{"compound": "(11-20) rhombohedral ordered Ge0.75Si0.25 surface", "space_group": "R3m, #160", "system": "7.9 Å film, hydrogen-capped", "method": "MS2", "theoretical band gap [eV]": 1.51}
{"compound": "MgInAlO4", "space_group": "R3m", "system": "Ge substituting for Al, 1 in 4", "method": "PBE+D3(BJ)", "remark": "doubtful: it includes the strain energy of another functional's geometry", "substitutional energy [eV]": 4.96}